At the HSE06 level, a neutral vacancy on the O sublattice (V_O) in H₂Cu₃O₂F₄ (space group #14) (supercell size: 44 atoms) (remark: not the ground state) shows a computed gap between filled and empty levels of 0.531 eV, a net spin moment of the cell of 10 μB and a largest spin moment on one atom of 0.815 μB.

At the LDA level, a Bi substitutional on As (Bi_As) in Sr₂As (space group #139) (1-in-10 replacement) shows a computed gap between filled and empty levels of 0.000 eV.

According to HSE06+D3(BJ), Sb₄Te₂Se (space group #12) has a computed gap between filled and empty levels of 0.048 eV.

At the HSE06 level, a Fe substitutional on Ni (Fe_Ni) in SrNi₂F₆ (space group #162) (1-in-6 replacement) shows a computed gap between filled and empty levels of 3.598 eV, a net spin moment of the cell of 14 μB and a largest spin moment on one atom of 3.632 μB.

At the HSE06 level, a Fe substitutional on Mn (Fe_Mn) in Ruddlesden-Popper Sr₃Mn₂O₇ (1-in-8 replacement) (remark: not the ground state) shows a computed gap between filled and empty levels of 0.000 eV, a net spin moment of the cell of 25 μB and a largest spin moment on one atom of 3.520 μB.

According to optB88-vdW, InGaAlSb₃ (space group #8) has a computed gap between filled and empty levels of 0.128 eV and a computed widest gap near the Fermi level of 0.213 eV.

At the LDA level, an O substitutional on P (O_P) (site 1 of 2) in In₃NPAs (space group #8) (1-in-6 replacement) shows a computed gap between filled and empty levels of 0.000 eV.

According to r2SCAN, a neutral vacancy on the O sublattice (V_O) in double perovskite Ba₂CoReO₆ (supercell size: 40 atoms) (remark: not the ground state; doubtful) has a computed gap between filled and empty levels of 0.000 eV.

According to LDA, a Mg substitutional on Si (Mg_Si) in hexagonal molybdenum disilicide (1-in-18 replacement) has a computed gap between filled and empty levels of 0.000 eV.

At the PBEsol level, a Cr substitutional on Ti (Cr_Ti) in rhombohedral barium titanate (doped with 25% chromium) shows a computed gap between filled and empty levels of 0.000 eV.

At the LDA level, an As substitutional on Se (As_Se) (site 1 of 2) in a sheet of In₂SSe₂ (1-in-8 replacement) shows a computed gap between filled and empty levels of 0.166 eV.

According to r2SCAN+rVV10, stannite Cu2CdSnS4 (space group I-42m) has a computed gap between filled and empty levels of 0.280 eV.